Simulation summary

With GGA-PBE, we obtain for ScNbSi2 (Pmc21) a volume of 16 Å³ per atom.
With GGA-PBE, we obtain for a neutral Sn-on-Si antisite in Mg2SnSiN4 (I-4) (32-atom cell, from the pure elements) (remark: doubtful: it includes the strain energy of another functional's geometry) a defect formation energy of 4.5 eV.
With GGA-PBE, we obtain for Hf2W2AlC3 (P-3m1) a density of states within about 0.4 eV of the Fermi level of 0.331 states/eV per atom.
With optB88-vdW, we obtain for MoS$_4$Ta (P-6m2) a density of states within about 0.4 eV of the Fermi level of 0.336 states/eV per atom.